Calculated properties

According to MACE-MPA-0 (machine-learned potential), Hf4Mn2Fe3Co3 intermetallic (space group P-1, No. 2) has a vt (polycrystal) of 2.399 km/s and a ΘD (elastic) of 331.5 K. According to HSE06, a (110) slab of ScAuZnIn intermetallic (space group F-43m, No. 216) (11.7 Å thick film) has a mean density of states in a window of roughly ±0.2 eV centred on EF of 0.316 states/eV per atom.